Relaxed structures from a DFT study of Mg on Al's site at the Al core of the 30° Shockley partial in AlP (F-43m)

They can include metastable forms and reference structures, such as a clean host or a free molecule. Learned potentials proposed many of the starting structures, and made any amorphous part.

The defect in the perfect supercell (Al287MgP288, charge +1, net moment 1.8 μB), relaxed in r2SCAN:
576
Lattice="20.1282 -18.9771 0 20.1282 18.9771 0 0 0 15.4947" pbc="T T T"
P 20.129 -16.606 0
Al 22.365 -15.818 0.001
P 15.656 -13.44 0
P 22.361 -13.446 0.001
Al 17.893 -12.652 0.001
Al 24.598 -12.657 0.001
P 11.183 -10.279 -0.001
P 17.89 -10.28 0
P 24.593 -10.286 0.003
Al 13.419 -9.489 0
Al 20.128 -9.49 0.001
Al 26.83 -9.494 0.001
P 13.419 -7.117 -0.001
P 20.125 -7.119 0.001
P 26.807 -7.122 0.016
Al 8.947 -6.327 -0.001
Al 15.656 -6.327 0
Al 22.361 -6.328 0.001
P 8.947 -3.954 -0.001
P 15.656 -3.954 0
P 22.365 -3.956 0.001
P 29.076 -3.96 0.002
Al 4.475 -3.165 -0.001
Al 11.183 -3.164 0
Al 17.893 -3.165 0
Al 24.602 -3.167 0
Al 31.311 -3.149 -0.001
P 4.474 -0.793 0
P 11.183 -0.791 0
P 17.893 -0.793 0
P 24.602 -0.794 0
P 31.306 -0.769 0.011
P 38.025 -0.789 0
Al 0.004 -0.001 0
Al 6.71 -0.003 0
Al 13.419 -0.001 0
Al 20.13 -0.002 0
Al 26.839 -0.004 0
Al 33.549 0.001 -0.001
P 6.709 2.368 0.001
P 13.419 2.372 0
P 20.13 2.371 0
P 26.838 2.37 0
P 33.549 2.377 0.001
Al 8.945 3.159 0.001
Al 15.656 3.161 -0.001
Al 22.366 3.161 -0.001
Al 29.073 3.162 0
Al 35.787 3.164 0
P 8.944 5.53 0.001
P 15.656 5.532 -0.001
P 22.366 5.534 -0.001
P 29.074 5.536 -0.001
Al 11.179 6.327 0.001
Al 17.891 6.327 -0.001
Al 24.601 6.325 -0.001
Al 31.311 6.324 0
P 24.602 8.696 -0.001
Al 13.424 9.486 0.016
Al 26.838 9.488 -0.001
P 26.84 11.86 -0.001
Al 15.663 12.644 0.014
P 22.367 15.023 -0.002
P 13.474 11.826 0.098
Al 19.011 -15.816 1.937
P 19.008 -13.444 1.937
P 25.718 -13.445 1.938
Al 14.538 -12.652 1.937
Al 21.245 -12.655 1.938
P 14.537 -10.279 1.937
P 21.242 -10.283 1.939
P 27.954 -10.281 1.938
Al 10.065 -9.49 1.936
Al 16.774 -9.489 1.938
Al 23.478 -9.493 1.94
P 10.066 -7.117 1.935
P 16.772 -7.117 1.937
P 23.468 -7.121 1.943
P 30.19 -7.115 1.937
Al 12.302 -6.327 1.936
Al 19.009 -6.327 1.938
Al 25.702 -6.329 1.947
P 5.593 -3.955 1.936
P 12.302 -3.954 1.936
P 19.011 -3.956 1.937
P 25.717 -3.956 1.94
P 32.428 -3.956 1.937
Al 7.829 -3.165 1.936
Al 14.538 -3.164 1.937
Al 21.247 -3.165 1.937
Al 27.957 -3.169 1.934
Al 34.664 -3.167 1.931
P 1.121 -0.791 1.937
P 7.829 -0.793 1.937
P 14.538 -0.791 1.936
P 21.247 -0.793 1.937
P 27.955 -0.793 1.938
P 34.666 -0.791 1.936
Al 3.357 -0.001 1.937
Al 10.065 -0.003 1.937
Al 16.775 -0.002 1.936
Al 23.484 -0.003 1.936
Al 30.187 0.008 1.945
Al 36.903 -0.001 1.935
P 3.355 2.37 1.937
P 10.064 2.369 1.938
P 16.775 2.37 1.936
P 23.484 2.37 1.936
P 30.191 2.381 1.94
P 36.902 2.372 1.937
Al 5.591 3.16 1.937
Al 12.3 3.16 1.937
Al 19.011 3.162 1.936
Al 25.72 3.16 1.936
Al 32.43 3.163 1.938
P 12.3 5.532 1.937
P 19.011 5.534 1.935
P 25.72 5.533 1.936
P 32.429 5.537 1.937
Al 7.826 6.324 1.937
Al 14.54 6.311 1.942
Al 21.247 6.325 1.936
Al 27.955 6.325 1.936
P 21.248 8.697 1.935
P 27.957 8.697 1.935
Al 10.063 9.49 1.934
Al 16.775 9.488 1.937
Al 23.484 9.488 1.935
P 16.799 11.861 1.949
P 23.487 11.86 1.934
Al 19.027 12.653 1.94
Al 25.722 12.65 1.935
P 19.015 15.025 1.936
Al 21.25 15.815 1.936
Al 32.438 -6.337 1.951
P 14.546 8.677 1.951
P 20.128 -16.606 3.873
Al 22.365 -15.816 3.874
P 15.655 -13.443 3.874
P 22.364 -13.444 3.874
Al 17.892 -12.653 3.874
Al 24.6 -12.654 3.874
P 11.183 -10.279 3.873
P 17.89 -10.281 3.874
P 24.599 -10.282 3.875
Al 13.419 -9.489 3.874
Al 20.126 -9.491 3.875
Al 26.836 -9.491 3.874
P 13.419 -7.117 3.873
P 20.122 -7.119 3.876
P 26.833 -7.119 3.877
Al 8.948 -6.327 3.872
Al 15.655 -6.326 3.874
Al 22.357 -6.327 3.879
Al 29.072 -6.33 3.872
P 8.948 -3.955 3.873
P 15.656 -3.954 3.873
P 22.363 -3.955 3.876
P 29.073 -3.956 3.874
P 35.784 -3.953 3.872
Al 4.476 -3.163 3.873
Al 11.184 -3.164 3.873
Al 17.893 -3.165 3.874
Al 24.6 -3.165 3.875
Al 31.311 -3.165 3.871
P 4.475 -0.792 3.873
P 11.184 -0.792 3.874
P 17.893 -0.793 3.873
P 24.6 -0.792 3.875
P 31.31 -0.79 3.874
P 38.021 -0.791 3.872
Al 0.001 -0.001 3.873
Al 6.711 -0.002 3.874
Al 13.42 -0.002 3.874
Al 20.129 -0.002 3.873
Al 26.836 -0.003 3.874
Al 33.548 -0.002 3.872
P 6.71 2.37 3.874
P 13.42 2.37 3.874
P 20.13 2.37 3.873
P 26.837 2.37 3.874
P 33.548 2.372 3.873
Al 8.946 3.161 3.874
Al 15.658 3.155 3.875
Al 22.366 3.161 3.873
Al 29.071 3.165 3.876
Al 35.785 3.162 3.873
P 8.945 5.534 3.874
P 15.661 5.525 3.879
P 22.366 5.533 3.872
P 29.074 5.537 3.874
Al 11.182 6.325 3.874
Al 17.894 6.323 3.873
Al 24.602 6.324 3.872
Al 31.311 6.325 3.874
P 11.181 8.697 3.874
P 17.897 8.695 3.874
P 24.603 8.696 3.872
Al 13.419 9.486 3.875
Al 20.132 9.487 3.873
Al 26.839 9.488 3.872
P 13.422 11.858 3.895
P 20.142 11.859 3.877
P 26.842 11.86 3.871
Al 15.658 12.651 3.872
Al 22.375 12.652 3.874
P 22.368 15.023 3.873
Al 17.893 15.813 3.872
Al 19.011 -15.815 5.81
P 19.009 -13.443 5.81
P 25.719 -13.444 5.811
Al 14.537 -12.652 5.81
Al 21.246 -12.654 5.811
P 14.536 -10.28 5.81
P 21.245 -10.281 5.811
P 27.955 -10.281 5.812
Al 10.065 -9.489 5.81
Al 16.773 -9.489 5.811
Al 23.481 -9.491 5.811
P 10.066 -7.117 5.81
P 16.77 -7.117 5.811
P 23.48 -7.119 5.812
P 30.188 -7.116 5.812
Al 12.302 -6.326 5.81
Al 19.006 -6.326 5.811
Al 25.717 -6.328 5.812
Al 32.424 -6.324 5.811
P 5.595 -3.954 5.809
P 12.302 -3.954 5.81
P 19.01 -3.955 5.811
P 25.719 -3.956 5.812
P 32.427 -3.951 5.81
Al 7.83 -3.164 5.81
Al 14.538 -3.164 5.811
Al 21.246 -3.163 5.811
Al 27.956 -3.167 5.811
Al 34.665 -3.165 5.809
P 1.12 -0.792 5.809
P 7.83 -0.792 5.81
P 14.538 -0.792 5.811
P 21.246 -0.792 5.811
P 27.956 -0.793 5.811
P 34.666 -0.791 5.809
Al 3.356 -0.001 5.81
Al 10.065 -0.001 5.81
Al 16.776 -0.006 5.811
Al 23.482 -0.001 5.811
Al 30.192 -0.001 5.81
Al 36.903 -0.001 5.809
P 3.355 2.371 5.81
P 10.065 2.371 5.811
P 16.778 2.365 5.811
P 23.483 2.371 5.811
P 30.192 2.373 5.81
P 36.902 2.372 5.81
Al 5.591 3.161 5.811
Al 12.301 3.161 5.811
Al 19.013 3.16 5.81
Al 25.718 3.161 5.81
Al 32.429 3.162 5.81
P 12.301 5.534 5.811
P 19.014 5.531 5.81
P 25.72 5.534 5.81
P 32.429 5.535 5.81
Al 7.827 6.324 5.811
Al 14.538 6.321 5.81
Al 21.25 6.323 5.81
Al 27.954 6.327 5.81
P 14.54 8.692 5.811
P 21.252 8.695 5.809
P 27.957 8.699 5.81
Al 10.063 9.488 5.811
Al 16.775 9.488 5.809
Al 23.487 9.487 5.809
P 16.781 11.86 5.809
P 23.493 11.859 5.808
Al 19.017 12.652 5.808
Al 25.726 12.651 5.809
P 19.012 15.024 5.809
Al 21.249 15.814 5.809
P 20.129 -16.606 7.747
Al 22.365 -15.816 7.747
P 15.655 -13.442 7.746
P 22.364 -13.444 7.747
Al 17.892 -12.652 7.747
Al 24.6 -12.654 7.748
P 11.183 -10.279 7.747
P 17.89 -10.28 7.747
P 24.599 -10.282 7.748
Al 13.419 -9.489 7.747
Al 20.127 -9.49 7.747
Al 26.836 -9.491 7.749
P 13.419 -7.116 7.747
P 20.123 -7.119 7.747
P 26.834 -7.118 7.748
Al 8.948 -6.327 7.747
Al 15.655 -6.326 7.748
Al 22.358 -6.327 7.745
P 8.948 -3.954 7.747
P 15.656 -3.954 7.748
P 22.364 -3.955 7.748
P 29.074 -3.955 7.749
P 35.785 -3.953 7.746
Al 4.476 -3.163 7.746
Al 11.184 -3.164 7.747
Al 17.893 -3.165 7.748
Al 24.601 -3.164 7.748
Al 31.311 -3.165 7.749
P 4.475 -0.792 7.746
P 11.184 -0.792 7.747
P 17.893 -0.793 7.749
P 24.6 -0.792 7.747
P 31.31 -0.789 7.746
P 38.021 -0.791 7.746
Al 0.002 -0.001 7.746
Al 6.711 -0.001 7.747
Al 13.42 -0.002 7.747
Al 20.13 -0.002 7.748
Al 26.836 -0.003 7.747
Al 33.548 -0.001 7.746
P 6.71 2.371 7.747
P 13.42 2.37 7.748
P 20.13 2.37 7.748
P 26.837 2.371 7.747
P 33.548 2.373 7.746
Al 8.946 3.162 7.747
Al 15.658 3.155 7.746
Al 22.366 3.161 7.748
Al 29.071 3.165 7.743
Al 35.785 3.162 7.746
P 8.946 5.534 7.748
P 15.661 5.525 7.743
P 22.366 5.533 7.748
P 29.074 5.538 7.746
Al 11.182 6.326 7.748
Al 17.895 6.323 7.745
Al 24.602 6.324 7.747
Al 31.311 6.326 7.746
P 11.182 8.698 7.749
P 17.897 8.695 7.744
P 24.603 8.696 7.747
Al 13.419 9.486 7.747
Al 20.133 9.488 7.744
Al 26.839 9.488 7.747
P 13.423 11.859 7.727
P 20.144 11.859 7.739
P 26.841 11.86 7.747
Al 15.659 12.65 7.744
Al 22.375 12.652 7.743
P 22.369 15.023 7.745
Al 17.894 15.813 7.746
Al 29.073 -6.33 7.752
Al 19.011 -15.815 9.683
P 19.009 -13.443 9.683
P 25.719 -13.444 9.684
Al 14.538 -12.651 9.683
Al 21.246 -12.654 9.684
P 14.537 -10.278 9.683
P 21.243 -10.282 9.684
P 27.955 -10.281 9.686
Al 10.065 -9.49 9.683
Al 16.774 -9.489 9.684
Al 23.48 -9.492 9.683
P 10.066 -7.117 9.684
P 16.773 -7.117 9.684
P 23.471 -7.12 9.681
P 30.193 -7.114 9.688
Al 12.302 -6.326 9.684
Al 19.009 -6.327 9.685
Al 25.705 -6.328 9.677
Al 32.442 -6.338 9.671
P 5.593 -3.955 9.683
P 12.302 -3.954 9.684
P 19.011 -3.955 9.685
P 25.718 -3.955 9.684
P 32.429 -3.955 9.684
Al 7.829 -3.165 9.683
Al 14.538 -3.164 9.685
Al 21.247 -3.164 9.685
Al 27.958 -3.168 9.688
Al 34.665 -3.166 9.686
P 1.122 -0.79 9.682
P 7.829 -0.792 9.683
P 14.538 -0.791 9.685
P 21.248 -0.792 9.685
P 27.955 -0.792 9.683
P 34.667 -0.79 9.683
Al 3.358 -0.001 9.683
Al 10.065 -0.003 9.684
Al 16.775 -0.002 9.685
Al 23.484 -0.002 9.685
Al 30.187 0.009 9.675
Al 36.904 0 9.683
P 3.356 2.371 9.683
P 10.064 2.37 9.684
P 16.776 2.37 9.685
P 23.484 2.37 9.685
P 30.191 2.382 9.68
P 36.903 2.373 9.683
Al 5.592 3.161 9.684
Al 12.3 3.161 9.684
Al 19.011 3.162 9.684
Al 25.72 3.161 9.684
Al 32.43 3.164 9.681
P 12.3 5.533 9.685
P 19.012 5.534 9.685
P 25.72 5.533 9.684
P 32.429 5.537 9.683
Al 7.826 6.324 9.685
Al 14.54 6.313 9.679
Al 21.247 6.325 9.683
Al 27.955 6.325 9.684
P 14.546 8.678 9.672
P 21.248 8.697 9.684
P 27.957 8.697 9.684
Al 10.064 9.491 9.688
Al 16.775 9.489 9.68
Al 23.484 9.488 9.683
P 16.803 11.861 9.666
P 23.488 11.86 9.683
Al 19.029 12.653 9.674
Al 25.722 12.651 9.683
P 19.016 15.025 9.681
Al 21.251 15.815 9.682
P 13.477 11.829 11.526
P 20.13 -16.605 11.62
Al 22.366 -15.817 11.62
P 15.656 -13.439 11.62
P 22.362 -13.445 11.62
Al 17.894 -12.651 11.62
Al 24.598 -12.656 11.621
P 11.183 -10.279 11.62
P 17.891 -10.279 11.621
P 24.594 -10.285 11.621
Al 13.42 -9.489 11.621
Al 20.128 -9.49 11.621
Al 26.831 -9.493 11.622
P 13.419 -7.116 11.621
P 20.125 -7.118 11.621
P 26.811 -7.121 11.61
Al 8.947 -6.327 11.62
Al 15.656 -6.326 11.621
Al 22.362 -6.327 11.622
Al 29.054 -6.341 11.627
P 8.948 -3.954 11.62
P 15.656 -3.954 11.621
P 22.365 -3.956 11.622
P 29.077 -3.959 11.621
P 35.788 -3.953 11.621
Al 4.475 -3.164 11.62
Al 11.183 -3.164 11.621
Al 17.893 -3.165 11.621
Al 24.603 -3.166 11.622
Al 31.313 -3.147 11.621
P 4.474 -0.793 11.62
P 11.184 -0.791 11.621
P 17.894 -0.793 11.622
P 24.602 -0.794 11.622
P 31.306 -0.767 11.609
P 38.025 -0.789 11.619
Al 0.004 0 11.619
Al 6.71 -0.003 11.62
Al 13.42 -0.001 11.621
Al 20.13 -0.001 11.621
Al 26.839 -0.004 11.622
Al 33.55 0.002 11.619
P 6.709 2.369 11.621
P 13.419 2.372 11.622
P 20.13 2.371 11.621
P 26.838 2.37 11.621
P 33.549 2.378 11.619
Al 8.945 3.159 11.62
Al 15.657 3.161 11.622
Al 22.366 3.162 11.621
Al 29.073 3.162 11.62
Al 35.787 3.165 11.619
P 8.944 5.531 11.621
P 15.656 5.533 11.622
P 22.366 5.534 11.621
P 29.074 5.536 11.621
Al 11.18 6.329 11.621
Al 17.891 6.327 11.62
Al 24.601 6.325 11.62
Al 31.311 6.325 11.62
P 11.181 8.7 11.626
P 17.892 8.699 11.621
P 24.602 8.697 11.62
Al 13.425 9.488 11.604
Al 20.128 9.49 11.619
Al 26.838 9.488 11.62
P 20.134 11.861 11.619
P 26.84 11.86 11.62
Al 15.665 12.643 11.597
Al 22.369 12.651 11.62
P 22.367 15.023 11.619
Al 17.893 15.814 11.618
Al 19.017 -15.81 13.557
P 25.708 -13.455 13.558
P 19.011 -13.439 13.558
Al 14.539 -12.652 13.557
Al 21.248 -12.652 13.558
P 14.537 -10.279 13.557
P 21.244 -10.281 13.558
P 27.932 -10.307 13.56
Al 10.064 -9.49 13.557
Al 16.774 -9.489 13.558
Al 23.481 -9.492 13.559
Al 30.16 -9.495 13.559
P 30.083 -7.157 13.562
P 10.066 -7.117 13.557
P 16.773 -7.117 13.558
P 23.477 -7.12 13.559
Al 12.302 -6.327 13.558
Al 19.009 -6.327 13.558
Al 25.715 -6.331 13.559
Mg 32.425 -6.327 13.555
P 5.593 -3.955 13.557
P 12.302 -3.954 13.558
P 19.011 -3.955 13.558
P 25.721 -3.957 13.559
P 32.436 -3.825 13.558
Al 7.829 -3.165 13.557
Al 14.538 -3.164 13.558
Al 21.248 -3.165 13.558
Al 27.962 -3.171 13.559
Al 34.669 -3.137 13.555
P 1.119 -0.793 13.557
P 7.829 -0.792 13.558
P 14.538 -0.791 13.558
P 21.248 -0.793 13.558
P 27.957 -0.794 13.558
P 34.684 -0.761 13.556
Al 3.355 -0.005 13.557
Al 10.065 -0.002 13.558
Al 16.775 -0.002 13.558
Al 23.485 -0.003 13.558
Al 30.192 -0.002 13.558
Al 36.917 0.014 13.556
P 3.351 2.366 13.558
P 10.064 2.371 13.558
P 16.776 2.37 13.558
P 23.484 2.37 13.558
P 30.192 2.375 13.558
P 36.909 2.385 13.557
Al 5.587 3.153 13.558
Al 12.3 3.163 13.558
Al 19.011 3.163 13.558
Al 25.72 3.161 13.558
Al 32.43 3.161 13.557
P 12.3 5.537 13.558
P 19.011 5.535 13.558
P 25.72 5.533 13.557
P 32.429 5.536 13.557
Al 7.815 6.307 13.559
Al 14.536 6.33 13.558
Al 21.246 6.326 13.557
Al 27.955 6.325 13.557
P 14.534 8.701 13.558
P 21.247 8.698 13.557
P 27.957 8.698 13.557
Al 16.768 9.494 13.556
Al 23.483 9.488 13.556
P 16.773 11.865 13.555
P 23.487 11.86 13.556
Al 19.008 12.651 13.555
Al 25.722 12.65 13.557
P 19.012 15.023 13.556
Al 21.247 15.812 13.556
Al 29.049 -6.343 15.492
P 35.787 -3.952 15.492
P 11.18 8.698 15.493
P 17.892 8.699 15.493
Al 20.128 9.49 15.493
P 20.133 11.861 15.492
Al 22.368 12.651 15.492
Al 17.892 15.814 15.493
